Calculated properties

GGA-PBEsol gives Ta$_{3}$VSe$_{10}$ [Cm, monoclinic] (+2% biaxial strain in the (001) plane) a maximum distance from Se to its first-shell neighbors of 2.597 Å and a strain along the (001) plane normal of -2.011 %.
GGA-PBEsol predicts that OsSbSe [P2$_{1}$/c, monoclinic] (+1.6% biaxial strain in the (001) plane) has a maximum distance from Se to its first-shell neighbors of 2.772 Å and a strain along the (001) plane normal of -0.831 %.
r²SCAN predicts that ordered PbSe$_{0.5}$Te$_{0.5}$ [Pm, monoclinic] (-1.5% biaxial strain in the (010) plane) has a maximum distance from Se to its first-shell neighbors of 3.209 Å and a strain along the (010) plane normal of 0.995 %.
PBE+D3(BJ) gives BiTaSe$_{4}$ [Cm, monoclinic] (+1% biaxial strain in the (100) plane) a maximum distance from Se to its first-shell neighbors of 2.942 Å and a strain along the (100) plane normal of -0.733 %.